Simulation summary

Compound  Space group  Case  Functional  Result
GaAl2As3  Imm2  -  PET-OMAD-S (machine-learned potential)  mean atomic volume 22.9 Å3/atom
Mg2Cd2HgSe5  C2  -  PET-OMat-S+D3(BJ) (machine-learned potential)  G$_{VRH}$ 14.26 GPa; E$_{Hill}$ 39.00 GPa; highest phonon frequency at q = 0 for the cell used in the calculation 289.1 1/cm; ν$_{VRH}$ 0.367; longitudinal wave velocity of the polycrystalline aggregate 3.608 km s⁻¹; transverse sound velocity v$_t$ of the polycrystalline aggregate 1.653 km s⁻¹
(110)-oriented WGeSi surface  I4mm  11.5 Å slab  DFT-r2SCAN  mean density of states in a window of roughly ±0.2 eV centred on E$_F$ 0.551 states/eV per atom
MgTiO3  C2/m  (001) surface, 6.4 Å film  DFT-r2SCAN  electron affinity (EA) 3.57 eV